Relaxed structures from a DFT study of Be on Al's site next to Ti on Al's site in AlN (P63mc)

They can include metastable forms and reference structures, such as a clean host or a free molecule. Learned potentials proposed many of the starting structures, and made any amorphous part.

A periodic cell (Al148BeN150Ti, charge +1, net moment 1 μB), relaxed in HSE06:
300
Lattice="15.5237 0 0 -7.7618 13.4439 0 0 0 14.9044" pbc="T T T"
Al 0.007 1.798 0
Al 3.105 1.794 0
Al 6.203 1.795 0.003
Al 9.285 1.823 0.007
Al 12.445 1.82 0.009
Al -1.548 4.489 0.001
Al 1.553 4.482 0
Al 4.655 4.481 0
Al 7.757 4.488 0
Al 10.866 4.489 0.001
Al -3.106 7.172 0
Al -0.002 7.168 0.003
Al 3.103 7.164 0.003
Al 6.212 7.164 0
Al 9.315 7.171 -0.001
Al 1.541 9.824 0.014
Al 4.668 9.819 0.007
Al -4.657 9.858 0
Al -1.559 9.856 0.002
Al 7.768 9.855 0.001
Al -6.202 12.549 0.001
Al -3.109 12.548 0.004
Al -0.036 12.557 0.014
Al 6.246 12.558 0.009
N -0.004 1.791 1.897
N 3.108 1.791 1.897
N 6.223 1.778 1.899
N 9.313 1.795 1.894
N 12.407 1.781 1.898
N -1.553 4.483 1.897
N 1.552 4.486 1.897
N 4.657 4.482 1.897
N 7.761 4.481 1.897
N 10.865 4.48 1.897
N -3.105 7.171 1.897
N 0.005 7.189 1.9
N 3.098 7.191 1.899
N 6.208 7.171 1.897
N 9.313 7.17 1.896
N -4.657 9.859 1.897
N -1.554 9.859 1.896
N 1.55 9.94 1.908
N 4.658 9.857 1.894
N 7.76 9.859 1.897
N -6.209 12.547 1.897
N -3.087 12.544 1.9
N 0.068 12.507 1.908
N 3.036 12.509 1.872
N 6.193 12.545 1.898
Be 1.509 11.627 2.073
Al 1.554 0.897 2.484
Al 4.662 0.893 2.484
Al 7.78 0.865 2.483
Al 10.844 0.894 2.486
Al 13.97 0.896 2.489
Al 0.001 3.587 2.484
Al 3.105 3.586 2.483
Al 6.211 3.58 2.482
Al 9.312 3.59 2.488
Al 12.416 3.588 2.485
Al -1.55 6.282 2.482
Al 1.551 6.281 2.484
Al 4.653 6.279 2.482
Al 7.761 6.274 2.484
Al 10.866 6.276 2.484
Al -3.105 8.964 2.484
Al 0.01 8.996 2.482
Al 3.086 8.995 2.483
Al 6.212 8.959 2.488
Al 9.315 8.963 2.484
Al -1.519 11.645 2.482
Al 4.644 11.634 2.486
Al 7.762 11.649 2.485
Al -4.649 11.651 2.482
N 1.551 0.896 4.381
N 4.657 0.896 4.381
N 7.76 0.899 4.38
N 10.867 0.895 4.375
N 13.969 0.896 4.383
N -0.001 3.585 4.381
N 3.104 3.585 4.38
N 6.209 3.586 4.379
N 9.314 3.582 4.383
N 12.417 3.585 4.38
N -1.555 6.273 4.379
N 1.552 6.275 4.381
N 4.657 6.274 4.379
N 7.761 6.274 4.381
N 10.865 6.274 4.381
N -3.105 8.963 4.381
N -0.003 8.96 4.38
N 3.106 8.961 4.38
N 6.206 8.965 4.383
N 9.313 8.963 4.381
N -4.66 11.651 4.379
N -1.557 11.652 4.38
N 4.656 11.654 4.375
N 7.76 11.651 4.38
N 1.552 11.652 4.624
Al 0.002 1.794 4.968
Al 3.104 1.794 4.967
Al 6.204 1.799 4.965
Al 9.311 1.794 4.972
Al 12.423 1.8 4.969
Al -1.552 4.482 4.966
Al 1.552 4.481 4.967
Al 4.656 4.482 4.965
Al 7.76 4.483 4.968
Al 10.865 4.484 4.969
Al -3.107 7.17 4.967
Al -0.005 7.164 4.965
Al 3.107 7.163 4.965
Al 6.209 7.169 4.968
Al 9.313 7.17 4.967
Al 1.55 9.799 4.983
Al -4.659 9.858 4.967
Al -1.556 9.858 4.969
Al 4.656 9.856 4.972
Al 7.763 9.858 4.969
Al -6.209 12.548 4.966
Al -3.113 12.548 4.965
Al 6.217 12.548 4.969
Al -0.053 12.576 4.983
Al 3.153 12.577 4.991
N -0.001 1.793 6.865
N 3.104 1.793 6.864
N 6.209 1.793 6.863
N 9.315 1.792 6.869
N 12.416 1.792 6.867
N -1.553 4.481 6.864
N 1.552 4.482 6.864
N 4.656 4.482 6.863
N 7.761 4.481 6.865
N 10.866 4.482 6.866
N -3.106 7.17 6.864
N -0.001 7.17 6.863
N 3.105 7.171 6.863
N 6.208 7.17 6.865
N 9.313 7.17 6.865
N -4.658 9.859 6.864
N -1.554 9.859 6.866
N 1.552 9.855 6.879
N 4.656 9.861 6.869
N 7.761 9.86 6.865
N -6.211 12.548 6.864
N -3.106 12.548 6.863
N 6.207 12.547 6.867
N -0.005 12.55 6.879
N 3.11 12.551 6.884
Al 4.655 0.897 7.45
Al 1.551 6.273 7.45
Al 1.553 0.897 7.451
Al 7.759 0.905 7.457
Al 10.866 0.906 7.464
Al 13.973 0.898 7.451
Al 0 3.586 7.451
Al 3.104 3.585 7.45
Al 6.207 3.587 7.451
Al 9.313 3.59 7.451
Al 12.419 3.589 7.451
Al -1.554 6.273 7.45
Al 4.657 6.272 7.451
Al 7.762 6.274 7.45
Al 10.866 6.275 7.451
Al -3.108 8.961 7.451
Al -0.01 8.957 7.456
Al 3.11 8.956 7.457
Al 6.212 8.961 7.451
Al 9.314 8.962 7.451
Al -1.563 11.647 7.456
Al 4.665 11.647 7.464
Al -4.659 11.651 7.45
Al 1.55 11.651 7.458
Al 7.764 11.651 7.451
N 1.552 0.897 9.349
N 4.657 0.896 9.348
N -0.001 3.586 9.349
N 3.104 3.586 9.349
N 6.208 3.586 9.349
N 9.313 3.587 9.35
N 12.419 3.587 9.35
N -1.553 6.274 9.348
N 1.552 6.274 9.348
N 4.656 6.274 9.349
N 7.761 6.274 9.348
N 10.866 6.275 9.349
N -3.106 8.963 9.349
N 6.21 8.962 9.35
N 9.314 8.963 9.349
N -4.658 11.652 9.348
N 7.762 11.652 9.35
N 7.76 0.899 9.353
N 10.866 0.897 9.364
N 13.971 0.897 9.35
N -0.003 8.962 9.352
N 3.105 8.961 9.353
N -1.555 11.651 9.352
N 1.552 11.652 9.36
N 4.657 11.651 9.364
Al 0.003 1.795 9.934
Al 3.104 1.794 9.934
Al 6.204 1.796 9.936
Al 9.308 1.8 9.934
Al 12.425 1.799 9.933
Al -1.551 4.484 9.934
Al 1.552 4.481 9.934
Al 4.656 4.481 9.935
Al 7.759 4.484 9.933
Al 10.866 4.484 9.934
Al -3.106 7.17 9.934
Al -0.001 7.167 9.935
Al 3.104 7.165 9.936
Al 6.209 7.168 9.933
Al 9.314 7.171 9.934
Al -4.658 9.859 9.934
Al -1.556 9.857 9.936
Al 1.55 9.851 9.93
Al 4.659 9.851 9.934
Al 7.764 9.858 9.934
Al -6.208 12.549 9.934
Al -3.109 12.549 9.935
Al 3.105 12.548 9.936
Al -0.008 12.551 9.93
Al 6.217 12.551 9.933
N 0.001 1.794 11.834
N 3.105 1.793 11.833
N 6.208 1.793 11.835
N 9.309 1.796 11.836
N 12.423 1.796 11.835
N -1.552 4.483 11.833
N 1.552 4.482 11.833
N 4.656 4.482 11.834
N 7.759 4.482 11.832
N 10.866 4.482 11.833
N -3.105 7.171 11.833
N 0 7.17 11.833
N 3.104 7.169 11.835
N 6.208 7.169 11.832
N 9.314 7.171 11.832
N -4.657 9.86 11.833
N -1.553 9.86 11.835
N 1.551 9.854 11.832
N 4.657 9.854 11.836
N 7.762 9.859 11.833
N -6.208 12.549 11.833
N -3.106 12.549 11.833
N -0.005 12.55 11.832
N 6.214 12.55 11.835
N 3.105 12.549 11.859
Al 1.554 0.897 12.418
Al 4.654 0.897 12.419
Al 7.755 0.899 12.416
Al 10.866 0.916 12.381
Al 13.977 0.901 12.417
Al 0.001 3.588 12.418
Al 3.104 3.585 12.419
Al 6.207 3.587 12.419
Al 9.311 3.595 12.416
Al 12.421 3.594 12.417
Al -1.553 6.275 12.419
Al 1.551 6.272 12.419
Al 4.657 6.272 12.419
Al 7.762 6.275 12.417
Al 10.866 6.277 12.418
Al -3.107 8.962 12.419
Al -0.005 8.958 12.417
Al 3.103 8.956 12.416
Al 6.216 8.957 12.416
Al 9.316 8.962 12.418
Al 1.535 11.642 12.376
Al 4.674 11.642 12.381
Al 7.77 11.65 12.417
Al -4.657 11.651 12.419
Al -1.56 11.65 12.417
N 1.552 0.896 14.317
N 4.657 0.895 14.318
N 7.762 0.894 14.319
N 10.865 0.928 14.31
N 13.97 0.897 14.318
N -0.001 3.586 14.317
N 3.104 3.585 14.317
N 6.21 3.584 14.319
N 9.312 3.593 14.315
N 12.42 3.592 14.318
N -1.553 6.277 14.318
N 1.551 6.276 14.318
N 4.656 6.275 14.319
N 7.763 6.275 14.315
N 10.866 6.276 14.316
N -3.106 8.963 14.316
N -0.004 8.961 14.317
N 3.102 8.965 14.319
N 6.215 8.958 14.315
N 9.315 8.963 14.316
N 1.524 11.636 14.301
N 4.683 11.635 14.31
N 7.768 11.65 14.318
N -4.656 11.651 14.318
N -1.557 11.65 14.317
Ti 3.1 12.546 14.87

A periodic cell (Al148BeN150Ti), relaxed in HSE06:
300
Lattice="15.5237 0 0 -7.7618 13.4439 0 0 0 14.9044" pbc="T T T"
Al 6.214 1.79 -0.001
Al -3.104 7.17 -0.001
N 0.009 1.802 1.896
N 3.106 1.794 1.898
N 6.206 1.794 1.898
N 9.305 1.798 1.898
N 12.421 1.796 1.899
N -1.552 4.483 1.897
N 1.553 4.481 1.897
N 4.657 4.48 1.898
N 7.76 4.481 1.896
N 10.865 4.483 1.898
N -3.106 7.171 1.898
N -0.001 7.169 1.897
N 3.101 7.158 1.896
N 6.21 7.162 1.896
N 9.313 7.171 1.898
N 4.649 9.816 1.885
N -4.658 9.86 1.898
N -1.555 9.86 1.898
N 1.55 9.855 1.899
N 7.759 9.86 1.897
N -3.105 12.55 1.896
N -6.202 12.551 1.896
N -0.009 12.552 1.898
N 3.079 12.563 1.878
N 6.243 12.577 1.885
Ti 4.63 11.667 2.384
Al 1.557 0.9 2.483
Al 4.658 0.897 2.483
Al 7.758 0.898 2.48
Al 10.856 0.915 2.459
Al 13.98 0.937 2.484
Al 0.002 3.593 2.483
Al 3.105 3.585 2.483
Al 6.209 3.584 2.483
Al 9.312 3.586 2.479
Al 12.417 3.59 2.479
Al -1.554 6.275 2.482
Al 1.547 6.269 2.483
Al 4.656 6.268 2.483
Al 7.764 6.268 2.482
Al 10.866 6.274 2.482
Al 3.074 8.935 2.484
Al 6.228 8.94 2.484
Al -3.105 8.963 2.482
Al -0.005 8.962 2.479
Al 9.318 8.96 2.482
Al 7.791 11.647 2.484
Al -4.651 11.652 2.482
Al -1.555 11.653 2.479
Al 1.531 11.651 2.459
N 4.654 11.653 4.338
N 1.551 0.897 4.382
N 4.656 0.897 4.382
N 7.759 0.898 4.38
N 10.865 0.901 4.368
N 13.972 0.9 4.377
N -0.001 3.587 4.382
N 3.104 3.586 4.382
N 6.209 3.586 4.382
N 9.313 3.588 4.38
N 12.418 3.588 4.379
N -1.554 6.275 4.381
N 1.55 6.274 4.382
N 4.656 6.275 4.382
N 7.761 6.275 4.381
N 10.865 6.275 4.381
N -3.107 8.963 4.381
N -0.003 8.962 4.379
N 3.102 8.96 4.377
N 6.209 8.962 4.377
N 9.312 8.964 4.381
N -4.658 11.652 4.381
N -1.556 11.651 4.38
N 1.547 11.651 4.368
N 7.762 11.652 4.377
Al 0.003 1.797 4.971
Al 3.105 1.793 4.969
Al 6.209 1.793 4.968
Al 9.311 1.796 4.962
Al 12.415 1.797 4.963
Al -1.554 4.483 4.968
Al 1.552 4.482 4.97
Al 4.657 4.48 4.969
Al 7.761 4.481 4.968
Al 10.865 4.483 4.967
Al -3.106 7.171 4.968
Al -0.003 7.171 4.968
Al 3.102 7.166 4.971
Al 6.209 7.166 4.971
Al 9.314 7.17 4.969
Al 4.654 9.842 4.963
Al -4.657 9.859 4.969
Al -1.554 9.86 4.967
Al 1.546 9.861 4.963
Al 7.763 9.858 4.971
Al -6.206 12.55 4.971
Al -3.105 12.548 4.968
Al -0.005 12.549 4.962
Al 3.082 12.561 4.954
Al 6.223 12.559 4.963
N 3.107 12.547 6.847
N -0.002 1.792 6.867
N 3.104 1.793 6.866
N 6.209 1.793 6.866
N 9.314 1.792 6.86
N 12.419 1.792 6.86
N -1.554 4.482 6.866
N 1.551 4.482 6.867
N 4.656 4.482 6.866
N 7.761 4.482 6.866
N 10.866 4.481 6.865
N -3.106 7.171 6.866
N -0.001 7.171 6.866
N 3.104 7.173 6.867
N 6.208 7.173 6.867
N 9.313 7.171 6.866
N -4.659 9.86 6.866
N -1.553 9.86 6.865
N 1.552 9.86 6.86
N 4.656 9.863 6.853
N 7.759 9.861 6.866
N -6.213 12.547 6.867
N -3.106 12.548 6.866
N 0 12.548 6.86
N 6.205 12.547 6.853
Al 10.865 0.897 7.448
Al 1.551 11.652 7.448
Al 1.552 0.897 7.455
Al 4.657 0.896 7.453
Al 7.763 0.896 7.452
Al 13.967 0.897 7.455
Al -0.002 3.586 7.454
Al 3.104 3.585 7.454
Al 6.209 3.585 7.453
Al 9.314 3.583 7.453
Al 12.417 3.584 7.453
Al -1.553 6.275 7.454
Al 1.55 6.275 7.454
Al 4.656 6.274 7.455
Al 7.761 6.274 7.454
Al 10.866 6.273 7.453
Al -3.105 8.963 7.453
Al 0 8.964 7.453
Al 3.102 8.966 7.455
Al 6.207 8.965 7.456
Al 9.314 8.963 7.454
Al -4.657 11.652 7.455
Al -1.551 11.653 7.453
Al 4.654 11.653 7.452
Al 7.758 11.653 7.456
N 7.764 0.895 9.35
N 10.866 0.894 9.341
N 1.554 11.653 9.341
N 4.657 11.652 9.343
N 1.551 0.896 9.351
N 4.657 0.896 9.35
N 13.968 0.893 9.353
N -0.002 3.585 9.351
N 3.104 3.585 9.351
N 6.21 3.585 9.35
N 9.314 3.582 9.351
N 12.418 3.582 9.351
N -1.553 6.274 9.352
N 1.552 6.275 9.351
N 4.656 6.275 9.351
N 7.761 6.274 9.352
N 10.866 6.273 9.351
N -3.105 8.964 9.351
N 0.002 8.965 9.351
N 3.106 8.967 9.353
N 6.204 8.966 9.354
N 9.312 8.964 9.351
N -4.658 11.652 9.352
N -1.55 11.653 9.351
N 7.756 11.654 9.354
Al -0.003 1.792 9.937
Al 3.105 1.793 9.937
Al 6.212 1.791 9.937
Al 9.319 1.788 9.944
Al 12.412 1.789 9.944
Al -1.555 4.48 9.939
Al 1.551 4.482 9.937
Al 4.657 4.481 9.937
Al 7.763 4.479 9.939
Al 10.866 4.479 9.939
Al -3.105 7.17 9.938
Al -0.001 7.173 9.939
Al 3.104 7.173 9.937
Al 6.208 7.171 9.939
Al 9.314 7.17 9.938
Al -4.657 9.859 9.938
Al -1.551 9.861 9.939
Al 1.552 9.867 9.944
Al 7.76 9.86 9.939
Al -6.211 12.548 9.939
Al -3.102 12.548 9.939
Al 0.007 12.546 9.944
Al 3.104 12.548 9.94
Al 4.654 9.867 9.951
Al 6.201 12.546 9.951
N -0.001 1.793 11.833
N 3.105 1.792 11.834
N 6.211 1.792 11.834
N 9.321 1.786 11.839
N 12.411 1.787 11.84
N -1.555 4.48 11.836
N 1.552 4.482 11.834
N 4.658 4.481 11.834
N 7.764 4.479 11.836
N 10.866 4.48 11.836
N -3.106 7.171 11.835
N -0.001 7.173 11.836
N 3.104 7.171 11.833
N 6.209 7.172 11.836
N 9.314 7.17 11.836
N -4.657 9.859 11.836
N -1.552 9.86 11.836
N 1.553 9.868 11.84
N 7.761 9.859 11.837
N -6.211 12.547 11.836
N -3.102 12.547 11.836
N 0.009 12.546 11.839
N 3.107 12.546 11.821
N 4.654 9.869 11.852
N 6.199 12.545 11.852
Al 1.552 0.897 12.42
Al 4.66 0.896 12.421
Al 7.766 0.894 12.425
Al 13.967 0.901 12.42
Al -0.002 3.586 12.42
Al 3.105 3.585 12.42
Al 6.211 3.583 12.421
Al 9.317 3.576 12.425
Al 12.415 3.578 12.425
Al -1.553 6.274 12.422
Al 1.551 6.275 12.42
Al 4.656 6.274 12.42
Al 7.763 6.271 12.421
Al 10.867 6.271 12.421
Al -3.102 8.964 12.421
Al 0.004 8.97 12.425
Al 3.098 8.964 12.42
Al 6.207 8.965 12.421
Al 9.315 8.962 12.421
Al -4.654 11.652 12.421
Al -1.543 11.654 12.425
Al 7.758 11.652 12.421
Al 10.865 0.872 12.464
Al 1.573 11.665 12.464
Al 4.631 11.666 12.472
N 10.867 0.83 14.347
N 1.553 0.898 14.318
N 4.657 0.897 14.318
N 7.759 0.898 14.319
N 13.976 0.905 14.317
N 0 3.587 14.317
N 3.104 3.585 14.318
N 6.209 3.584 14.318
N 9.317 3.571 14.321
N 12.416 3.572 14.322
N -1.552 6.274 14.32
N 1.551 6.273 14.317
N 4.656 6.272 14.318
N 7.762 6.271 14.319
N 10.867 6.271 14.32
N -3.102 8.964 14.32
N 0.01 8.972 14.322
N 3.099 8.954 14.317
N 6.204 8.965 14.322
N 9.313 8.963 14.32
N -4.654 11.653 14.319
N -1.539 11.656 14.321
N 1.609 11.684 14.347
N 7.757 11.654 14.322
N 4.61 11.679 14.378
Al 0.001 1.797 14.9
Al 3.107 1.793 14.903
Al 9.335 1.756 14.898
Al 12.393 1.759 14.896
Al -1.557 4.476 14.901
Al 1.552 4.482 14.902
Al 4.658 4.479 14.903
Al 7.766 4.472 14.901
Al 10.865 4.473 14.902
Al 0.002 7.177 14.901
Al 3.102 7.168 14.9
Al 6.208 7.168 14.9
Al 9.314 7.168 14.902
Al -4.655 9.86 14.902
Al -1.545 9.864 14.902
Al 1.569 9.898 14.896
Al 4.637 9.873 14.859
Al 7.759 9.861 14.898
Al -3.094 12.548 14.901
Al 0.042 12.548 14.898
Al -6.208 12.55 14.9
Be 3.085 12.559 14.859
Al 6.188 12.558 14.859

A periodic cell (Al148BeN150Ti, charge -1, net moment 1 μB), relaxed in HSE06:
300
Lattice="15.5237 0 0 -7.7618 13.4439 0 0 0 14.9044" pbc="T T T"
Al -0.003 1.796 0
Al 3.104 1.792 0.001
Al 6.213 1.791 0.002
Al -1.557 4.474 -0.001
Al 1.55 4.483 0
Al 4.657 4.482 0.001
Al 7.767 4.474 -0.001
Al 10.866 4.471 0
Al -3.103 7.169 0
Al 0.004 7.178 -0.001
Al 3.1 7.171 0
Al 6.212 7.169 0
Al 9.315 7.168 0
Al -4.654 9.86 0
Al -1.544 9.865 0
Al -6.207 12.546 0
Al -3.096 12.548 -0.001
Be 3.047 12.581 0.009
N 2.971 12.625 1.828
N 0.015 1.814 1.897
N 3.106 1.795 1.899
N 6.201 1.797 1.9
N 9.291 1.819 1.899
N 12.421 1.792 1.9
N -1.553 4.484 1.899
N 1.552 4.482 1.899
N 4.655 4.479 1.899
N 7.759 4.483 1.898
N 10.866 4.483 1.9
N 3.093 7.146 1.897
N 6.222 7.146 1.897
N -3.105 7.17 1.899
N -0.002 7.169 1.899
N 9.317 7.168 1.899
N 4.665 9.723 1.857
N -4.654 9.857 1.899
N -1.554 9.858 1.9
N 1.554 9.857 1.9
N 7.765 9.857 1.898
N -6.183 12.549 1.897
N -3.107 12.549 1.898
N -0.035 12.555 1.899
N 6.331 12.609 1.857
Ti 4.58 11.696 2.246
Al 1.553 0.897 2.481
Al 4.656 0.897 2.483
Al 7.756 0.9 2.479
Al 10.84 0.918 2.461
Al 13.99 0.914 2.482
Al 0.002 3.592 2.486
Al 3.103 3.586 2.484
Al 6.208 3.586 2.483
Al 9.309 3.592 2.483
Al 12.419 3.581 2.48
Al -1.553 6.274 2.483
Al 1.547 6.269 2.486
Al 4.657 6.273 2.481
Al 7.767 6.267 2.486
Al 10.868 6.273 2.484
Al 3.099 8.938 2.482
Al 6.219 8.936 2.485
Al -3.103 8.962 2.484
Al 0.003 8.965 2.48
Al 9.315 8.962 2.483
Al -4.649 11.651 2.486
Al -1.561 11.653 2.483
Al 1.52 11.664 2.461
Al 7.789 11.657 2.485
N 1.551 0.897 4.383
N 4.654 0.897 4.384
N 7.756 0.9 4.381
N 10.858 0.907 4.372
N 13.974 0.905 4.379
N -0.001 3.588 4.386
N 3.103 3.586 4.384
N 6.207 3.587 4.384
N 9.311 3.592 4.384
N 12.418 3.588 4.381
N -1.554 6.275 4.383
N 1.549 6.273 4.386
N 4.656 6.274 4.383
N 7.762 6.274 4.386
N 10.866 6.275 4.384
N -3.106 8.962 4.384
N -0.003 8.962 4.381
N 3.099 8.956 4.379
N 6.212 8.96 4.383
N 9.314 8.963 4.384
N -4.657 11.651 4.386
N -1.56 11.651 4.384
N 1.539 11.654 4.372
N 4.645 11.659 4.382
N 7.766 11.651 4.383
Al 4.65 9.876 4.941
Al 3.103 12.549 4.946
Al 6.191 12.546 4.941
Al -0.002 1.793 4.969
Al 3.102 1.793 4.968
Al 6.207 1.794 4.968
Al 9.311 1.795 4.963
Al 12.414 1.79 4.958
Al -1.555 4.481 4.968
Al 1.551 4.482 4.971
Al 4.656 4.483 4.968
Al 7.76 4.483 4.971
Al 10.866 4.481 4.967
Al -3.105 7.171 4.969
Al -0.001 7.172 4.968
Al 3.103 7.172 4.969
Al 6.208 7.173 4.97
Al 9.314 7.171 4.969
Al -4.658 9.859 4.969
Al -1.553 9.86 4.967
Al 1.552 9.865 4.958
Al 7.758 9.861 4.967
Al -6.213 12.548 4.97
Al -3.107 12.548 4.971
Al -0.003 12.55 4.963
N -0.001 1.794 6.868
N 3.103 1.794 6.867
N 6.207 1.794 6.867
N 9.31 1.795 6.863
N 12.417 1.793 6.861
N -1.554 4.483 6.867
N 1.551 4.482 6.869
N 4.655 4.482 6.867
N 7.76 4.482 6.869
N 10.865 4.482 6.867
N -3.106 7.171 6.868
N -0.002 7.171 6.867
N 3.103 7.171 6.868
N 6.209 7.17 6.869
N 9.314 7.171 6.868
N -4.658 9.859 6.868
N -1.554 9.86 6.867
N 1.551 9.86 6.861
N 4.655 9.857 6.855
N 7.76 9.86 6.868
N -6.21 12.548 6.869
N -3.107 12.549 6.869
N -0.004 12.55 6.863
N 3.098 12.552 6.855
N 6.211 12.55 6.855
Al 10.864 0.894 7.446
Al 13.967 0.892 7.449
Al 3.106 8.969 7.449
Al 6.202 8.967 7.45
Al 1.553 11.655 7.446
Al 4.654 11.653 7.432
Al 7.754 11.656 7.45
Al 1.55 0.897 7.452
Al 4.656 0.897 7.453
Al 7.762 0.896 7.452
Al -0.003 3.585 7.453
Al 3.104 3.586 7.453
Al 6.208 3.586 7.453
Al 9.313 3.584 7.453
Al 12.417 3.582 7.451
Al -1.553 6.274 7.454
Al 1.551 6.276 7.453
Al 4.655 6.275 7.452
Al 7.761 6.275 7.453
Al 10.866 6.273 7.453
Al -3.105 8.964 7.453
Al 0.002 8.966 7.451
Al 9.312 8.964 7.452
Al -4.659 11.652 7.453
Al -1.552 11.653 7.453
N 1.552 0.897 9.349
N 7.762 0.896 9.349
N 10.865 0.895 9.342
N 12.418 3.583 9.349
N 4.656 6.274 9.349
N 0.001 8.965 9.349
N 9.314 8.963 9.349
N 1.553 11.654 9.342
N 4.656 11.652 9.335
N 4.656 0.897 9.351
N 13.968 0.893 9.352
N -0.002 3.586 9.35
N 3.104 3.586 9.351
N 6.208 3.585 9.351
N 9.314 3.583 9.351
N -1.553 6.274 9.352
N 1.551 6.275 9.35
N 7.761 6.274 9.351
N 10.866 6.273 9.351
N -3.104 8.963 9.351
N 3.105 8.967 9.352
N 6.204 8.966 9.352
N -4.657 11.652 9.351
N -1.551 11.653 9.351
N 7.757 11.655 9.352
Al -0.004 1.791 9.934
Al 3.104 1.793 9.938
Al 6.211 1.791 9.938
Al 9.318 1.787 9.942
Al 12.411 1.788 9.941
Al -1.556 4.48 9.939
Al 1.551 4.482 9.936
Al 4.657 4.482 9.938
Al 7.763 4.48 9.938
Al 10.866 4.479 9.939
Al -3.105 7.17 9.939
Al 0 7.174 9.939
Al 3.104 7.174 9.934
Al 6.208 7.172 9.935
Al 9.314 7.17 9.937
Al -4.657 9.859 9.937
Al -1.55 9.861 9.939
Al 1.553 9.868 9.941
Al 4.654 9.873 9.948
Al 7.76 9.86 9.933
Al -6.212 12.548 9.935
Al -3.103 12.548 9.938
Al 0.007 12.547 9.942
Al 3.108 12.546 9.94
Al 6.196 12.543 9.948
N 0 1.793 11.829
N 3.104 1.793 11.835
N 6.21 1.792 11.834
N 9.318 1.787 11.836
N 12.411 1.789 11.835
N -1.556 4.48 11.836
N 1.551 4.482 11.833
N 4.657 4.482 11.835
N 7.763 4.479 11.835
N 10.866 4.48 11.835
N -3.105 7.17 11.836
N -0.001 7.174 11.836
N 3.104 7.17 11.829
N 6.209 7.169 11.831
N 9.315 7.169 11.834
N -4.656 9.858 11.834
N -1.551 9.86 11.835
N 1.552 9.868 11.834
N 7.765 9.857 11.827
N -6.209 12.548 11.831
N -3.102 12.548 11.835
N 0.007 12.548 11.836
N 3.111 12.544 11.826
N 4.655 9.874 11.853
N 6.195 12.542 11.853
Al 1.55 0.896 12.421
Al 4.659 0.896 12.422
Al 7.766 0.894 12.427
Al 13.966 0.9 12.419
Al -0.002 3.584 12.42
Al 3.104 3.586 12.422
Al 6.21 3.584 12.422
Al 9.316 3.575 12.425
Al 12.415 3.575 12.427
Al -1.552 6.274 12.423
Al 1.552 6.276 12.42
Al 4.656 6.276 12.421
Al 7.762 6.272 12.42
Al 10.867 6.271 12.423
Al -3.102 8.964 12.423
Al 0.006 8.971 12.427
Al 3.099 8.966 12.419
Al 6.209 8.966 12.417
Al 9.314 8.963 12.421
Al -4.656 11.652 12.42
Al -1.543 11.654 12.425
Al 7.759 11.65 12.417
Al 10.864 0.872 12.463
Al 1.572 11.665 12.463
Al 4.631 11.666 12.507
N 10.861 0.845 14.337
N 1.553 0.897 14.318
N 4.656 0.898 14.319
N 7.756 0.9 14.32
N 13.977 0.912 14.305
N 0.001 3.588 14.315
N 3.104 3.586 14.319
N 6.208 3.585 14.319
N 9.316 3.576 14.32
N 12.416 3.573 14.323
N -1.551 6.273 14.32
N 1.55 6.271 14.315
N 4.657 6.273 14.318
N 7.765 6.269 14.316
N 10.868 6.27 14.32
N 3.094 8.95 14.305
N -3.101 8.963 14.32
N 0.009 8.971 14.323
N 6.218 8.956 14.305
N 9.317 8.961 14.319
N 7.772 11.648 14.305
N -4.651 11.651 14.316
N -1.543 11.655 14.32
N 1.594 11.682 14.337
N 4.621 11.672 14.423
Al 9.333 1.76 14.902
Al 12.393 1.753 14.9
Al 4.645 9.845 14.883
Al 1.574 9.901 14.9
Al 7.759 9.861 14.901
Al 0.037 12.547 14.902
Al 6.215 12.565 14.883
